First-principles data

Q: What does ωB97M-V/C-PCM//B3LYP-D4 give for the Zr–N bond-breaking reaction of Zr(OH)₃-NH₂ (a cluster representing an oxidized zirconium nitride surface) with F⁻ in water (3 additional explicit water molecules, 1 M etchant, pathway in which the metal first binds the incoming group) (remark: this method missed its lab check; the metal has fewer neighbors than in many solids, so may react far more easily than its film; the metal may hold too few waters; ωB97M-V's barriers on metals are below measured ones)?
A: The ΔG‡ at 25 °C (maximum rise in G from the reactants or any prior minimum) is 48.4 kJ/mol and the decadic logarithm of the Eyring–Polanyi rate per bond in s⁻¹ at 25 °C with etchant at 1 mol dm⁻³ is 4.3.

Q: What does ωB97M-V//ωB97X-D3(BJ) give for gas-phase protolytic ligand exchange between MoF₆ and HN(CH₃)₂ forming Mo(N(CH₃)₂)F₅ and HF (remark: this method missed its lab check on activation energies)?
A: The enthalpy barrier at 298 K with respect to the free reactants on the singlet potential energy surface is 47.5 kJ/mol.

Q: What does PBE0-D3(BJ)//ωB97X-D3(BJ) give for the gas-phase dissociative electron attachment e⁻ + SnMe3(acac) → SnMe3 + acac⁻ (acac: acetylacetonato) (remark: not checked against measurements)?
A: The thermochemical threshold at 0 K is 0.46 eV.

Q: What does RPBE//rev-vdW-DF2 give for the reaction Ir(MeCp)(chd)* + O* → Ir(cyclo[C(CH2)CHCHCHCH])(chd)* + OH* on Ir(111) precovered with 7.4 O per nm² (1.61 nm² cell, chd: 1,3-cyclohexadiene) (remark: an adsorbed state may be short-lived)?
A: The E_TS − E_IS, with the reactants adsorbed separately as the initial state is 0.86 eV.

Q: What does HSE06 (partly with r2SCAN force constants) + T-matrix and Boltzmann transport give for substitutional Zr on the Si site (ZrSi) in β-Si₃N₄ (direction-averaged value for charge-neutral defects) (remark: the same calculation in r2SCAN missed its lab check; may not be converged in the phonon mesh; rough, as it's largely extrapolated to long waves; this method makes the pure crystal's conductivity far too high)?
A: The κ_lat(300 K) at a defect concentration of 1×10²¹ cm⁻³ is 23.6 W/m-K.

Task: estimate the rev-vdW-DF2 result for an ordered monolayer of the amine C12H27N (R-NH2 → RNH2*, R = dodecyl) on bare Ru(0001) (3.97 molecules per nm², 1 per cell) (remark: this kind of calculation missed its lab check).
Answer: SAM thickness (uncoated surface's top atom to molecules' top atom, H atoms excluded) 12.4 Å

Task: estimate the HSE06//r2SCAN+rVV10 result for hydroxylated α-cristobalite SiO₂(101) with 4.9 single silanols per nm², after adsorption of 2.5 HF per nm² (surface area of 1.63 nm² per cell).
Answer: VBM position of the slab on the absolute vacuum scale -9.38 eV and LUMO energy of the slab with respect to the vacuum level -1.63 eV

Task: estimate the scalar-relativistic LDA result for an isolated pair of neutral C and Sc atoms (lowest electronic state found, head-on collision, by centre-of-mass energy) (remark: not checked against measurements).
Answer: distance of closest approach r_0 at E = 1 eV 1.237 Å, distance of closest approach r_0 at E = 3 eV 1.183 Å, distance of closest approach r_0 at E = 10 eV 1.064 Å, distance of closest approach r_0 at E = 30 eV 0.908 Å, distance of closest approach r_0 at E = 100 eV 0.712 Å and distance of closest approach r_0 at E = 300 eV 0.520 Å

Q: What does r2SCAN on PBEsol geometries give for amorphous W60N15O25 (melt-quenched) (remark: its elements have begun to separate, so it may depend on the cell's size; a learned potential made the glass)?
A: The electronic DOS N(ε_F) per atom is 0.39 states/(eV atom).

Task: estimate the PBEsol ΔSCF on r2SCAN+rVV10 geometries result for a surface Rh atom (bonded to 9 Rh, and to I of the adsorbate; level with the adsorbate-free surface's top heavy atom; one of 6 alike) beside reacted SiH2I2 (split into SiH (on Rh), H (on Rh) and 2 × I (on Rh)) on pristine rhodium (111) substrate (adsorbed at a surface density of 1.01 × 10¹⁴ per cm²) (remark: its lab check passed, but had no case like this; other products may be lower).
Answer: E_B(Rh 3d5/2) (E_F = 0, calibrated to one experimental line) 306.92 eV and ΔBE(Rh 3d5/2) vs. the substrate peak -0.29 eV

Task: estimate the rev-vdW-DF2 result for AlCl₂I adsorbed on the Al-terminated Al₃Ta(110) surface.
Answer: zero-point energy change on adsorption (ΔZPE) 0.01 eV, net Bader charge of the adsorbate -1.01 e, ΔWF on adsorption, 1.4 nm² per adsorbate 0.51 eV and highest harmonic vibrational frequency of the adsorbate 326 cm⁻¹

Task: estimate the ωB97X-D3(BJ) result for gaseous SnBr3I⁺ (doublet, cation of: tribromoiodotin).
Answer: largest Br–Sn–I bond angle 113 deg